First-principles data

HSE12s predicts that the (11-20) surface of BaMgZn2Ga2 (P-3m1) (8.8 Å film) has a work function φ of 3.43 eV.
GW (G0W0 from r2SCAN) predicts that orthorhombic MgSiN2 has a calculated largest energy gap near the Fermi level of 5.975 eV and a calculated energy gap between occupied and unoccupied states of 5.975 eV. Measurements on it find a band gap of 5.6 eV (X-ray emission and absorption).
LDA predicts that Co incorporated on the Cu sublattice (CoCu) in CuAl6 (No. 139) (1 out of 5) has a density of states N(E) averaged over approximately EF ± 0.4 eV of 0.339 states/eV per atom.
GFN1-xTB (tight binding) predicts that AgClBr2 (No. 12) has an atomic volume of 29.2 A^3/atom.
MACE-MPA-0 (machine-learned potential) gives Se substituting for N (site 6 of 6) in HfZr4NbN6 (P3m1) (1 in 18) a substitutional energy of 2.71 eV.
PET-OMat-S (machine-learned potential) gives Y4PdNi (No. 15) a wavenumber of the lowest-lying optical phonon at the Brillouin zone centre (negative if imaginary) of 31.54 cm-1.
LDA predicts that an ordered Hf0.5Ti0.5B2(100) slab (No. 119) (8.0 Å thick film) (remark: doubtful: it includes the strain energy of another functional's geometry) has a surface energy of 4.11 J/m2.
MVS predicts that a Mn2Ga2Ge(10-10) slab (No. 164) (10.6 Å thick film) has a density of states N(E) averaged over approximately EF ± 0.2 eV of 0.535 states/eV per atom, a degree of spin polarisation around EF of -37.92 % and a largest on-site spin moment of 3.712 μ_B.
PBEsol predicts that a Li4BaAs2(10-11) slab (No. 166) (11.4 Å thick film) has an electron affinity χ of 2.08 eV.
PET-MAD-S 1.6+D3(BJ) (machine-learned potential) predicts that Hf3ZrS2Se6 (No. 6) has a formation energy from the elements of -1.64 eV/atom.
HSE06 predicts that K3NaFeCl6 (R-3c) has a largest on-site spin moment of 3.664 μ_B.
HSE06 predicts that a (001) film of TiGe (about 9 Å thick) has a density of states N(E) averaged over approximately EF ± 0.2 eV of 0.214 states/eV per atom.